Calculated properties

We ran HSE06 hybrid DFT on V_N near the Si₄O₅N₂/Si(001) interface (1.7 Å deep in amorphous Si₄O₅N₂ measured from interface 1, site bonded to 3 Si atoms, Fermi level at the VBM of Si, N₂ molecules as reservoir) (remark: one site in one model; the carrier is trapped on other atoms nearby; its rebonding leaves an atom further out short of a bond; not checked against measurements) and found that its formation energy, charge state 0 is 4.27 eV.
We ran PBEsol on HSE06 geometries on Pt on Ti's site in rutile TiO2 (P42/mnm) (charge +2, spin 1, about C1 symmetry, nucleus: Ti with 6 O at 1.81 to 2.14 Å, 2.14 Å from the atom with the most spin, mean of 2 alike) (remark: hardly checked against measurements for such a metal) and found that its isotropic hyperfine parameter a for ⁴⁷Ti is 1.01 MHz and its ⁴⁷Ti anisotropic hyperfine coupling b (A∥ = a + 2b) is -0.08 MHz.
When an In atom (bonded to 5 O; 3.53 Å from the defect) at an O vacancy holding two H (charge 0; as two H on metals; the missing O was bonded to 4 In; nearest metals In at 2.2 Å, In at 2.2 Å, In at 2.2 Å, In at 2.4 Å and In at 3.7 Å) in amorphous indium-gallium oxide (3:1 In:Ga) is calculated with LAK on r2SCAN geometries (remark: such values missed their lab check, which had only other elements; a learned potential made the glass), the ¹¹⁵In quadrupolar coupling constant C_Q is 296 MHz.
When the reaction NiCp(NO)* → Ni(Cp)* + NO* on Al/Ni-terminated NiAl(110) precovered with 4.3 C2H5 per nm² (0.94 nm² cell) is calculated with optB88-vdW//rev-vdW-DF2 (remark: the same calculation in rev-vdW-DF2 missed its lab check on clean surfaces' barriers; the barrier may be too high, as the path starts above the reactants' lowest state; the layer rearranges into a higher form than its reference, and a lower one may exist), the ETS relative to the gas-phase reactant is -0.81 eV and the transition-state energy relative to that on the clean surface, both referenced to the gas phase is 0.81 eV.
When Cd on Al's site in wurtzite AlN (P63mc) (charge 0, spin 1/2, about C3v symmetry, nucleus: Al with 4 N at 1.87 to 1.90 Å, 1.9 Å from the atom with the most spin, mean of 3 alike) is calculated with r2SCAN on HSE06 geometries, the e²qQ/h of ²⁷Al is 4.58 MHz and the site spin magnetisation (Voronoi-cell integration) is -0.003 electrons.
We ran optB88-vdW//rev-vdW-DF2 on SiHI* → SiH* + I* on Co/Si-terminated CoSi₂(110) (remark: not checked against measurements) and found that its reaction energy with each species adsorbed separately is -0.53 eV.
We ran PBEsol ΔSCF on r2SCAN+rVV10 geometries on a surface Ti atom (bonded to 8 Si, and to F of the adsorbate; level with the adsorbate-free surface's top heavy atom) beside intact adsorbed SiF2 on bare C54-TiSi2(001) (coverage 0.64 per nm²) (remark: its lab check passed, but had no case like this; the thin slab distorts; the surface is metastable, as it has a lower form; its calibration, in a metal, may not carry over; a bond of the surface opens) and found that its Ti 2p3/2 binding energy (referenced to the Fermi level, calibrated to one measured line) is 453.99 eV.
We ran r2SCAN+rVV10 on the band of the Si-O stretch of OH bonded to Si (mixed with the bend of OH bonded to Si; motion of the slab's own bonds; 6 modes per cell) at the reacting site before the step O-H* + SiMe3(NMe2) → O-SiMe3* + HNMe2 on low-cristobalite SiO₂(101) (single-silanol coverage: 4.9 nm⁻²) (in-plane cell area of 1.6 nm²) (remark: not checked against measurements) and found that its out-of-plane IR intensity per cell is 480 km/mol.